First-principles data

Within r2SCAN meta-GGA, a Zn atom (bonded to 4 O and 1 H; to 4 O without the defect; 1.73 Å from the defect) at interstitial H (charge -1; as H on metal; nearest metals Zn at 1.6 Å, Zn at 1.7 Å, Ga at 2.7 Å, Zn at 3.1 Å and In at 3.1 Å) in amorphous InGaZnO4 of low density (5.24 g/cm³) (remark: such values missed their lab check; a learned potential made the glass; usually not the lowest form at this charge) is found to have a ⁶⁷Zn NMR quadrupolar coupling parameter C_Q of 14.0 MHz and a quadrupolar asymmetry parameter η$_Q$ of 0.87.